DFT results

Formula & Symmetry & Method & Remark & Heat of formation [eV/atom] \\
\hline
AlPTe4 & #23 & DFT-r2SCAN & doubtful: it includes the strain energy of another functional's geometry & -0.1 \\
Ge3Si3N8 & R3 & DFT-PBE & doubtful: it includes the strain energy of another functional's geometry & -0.4 \\
InAg7O4 & #10 & DFT-PBE & doubtful: it includes the strain energy of another functional's geometry & -0.2 \\
Ca3Hf3Al2C2 & #115 & PET-OMat-S (machine-learned potential) & - & -0.1 \\